Y3Fe (Cmcm)
functional: DFT (r2SCAN)
average Y Bader charge: 0.82 e
average Fe Bader charge: -2.45 e

TlSb(CO3)2 (C2/c, No. 15)
functional: r2SCAN+rVV10
average Tl Bader charge: 0.84 e
average Sb Bader charge: 2.06 e
average C Bader charge: 2.32 e
average O Bader charge: -1.26 e

La2Ni4SbP3 (P-4m2)
functional: DFT (r2SCAN)
average La Bader charge: 1.55 e
average Ni Bader charge: -0.14 e
average Sb Bader charge: 0.04 e
average P Bader charge: -0.85 e

C14H14Cl2FeN3O3 (P-1, No. 2)
functional: r2SCAN+rVV10
average N Bader charge: -1.36 e
average H Bader charge: 0.12 e
average Fe Bader charge: 1.73 e
average C Bader charge: 0.40 e
average O Bader charge: -1.20 e
average Cl Bader charge: -0.64 e

NaZn2BO4 (I-42m, No. 121)
functional: DFT (r2SCAN)
average Na Bader charge: 0.87 e
average Zn Bader charge: 1.28 e
average B Bader charge: 2.42 e
average O Bader charge: -1.46 e

Sc4Ir2In5 (P2/m, No. 10)
functional: DFT (r2SCAN)
average Sc Bader charge: 1.52 e
average Ir Bader charge: -1.83 e
average In Bader charge: -0.49 e

Pt5As (C2/m, No. 12)
functional: DFT (r2SCAN)
average Pt Bader charge: -0.11 e
average As Bader charge: 0.57 e

Fr2CoF5 (Pmmm, No. 47)
functional: r2SCAN+U
average Fr Bader charge: 0.95 e
average Co Bader charge: 1.97 e
average F Bader charge: -0.77 e

ordered Mg0.5Zn0.5Pt (P4/mmm, No. 123)
functional: DFT (r2SCAN)
average Mg Bader charge: 1.62 e
average Pt Bader charge: -1.14 e
average Zn Bader charge: 0.66 e

Y3Zn11 (Immm, No. 71)
functional: DFT (r2SCAN)
average Y Bader charge: 1.63 e
average Zn Bader charge: -0.44 e

MnMoO4 (Cmcm)
functional: r2SCAN+U
average Mn Bader charge: 1.63 e
average Mo Bader charge: 2.75 e
average O Bader charge: -1.10 e

Y3Rh2Si3 (Cmcm, No. 63)
functional: DFT (r2SCAN)
average Y Bader charge: 1.65 e
average Rh Bader charge: -1.30 e
average Si Bader charge: -0.78 e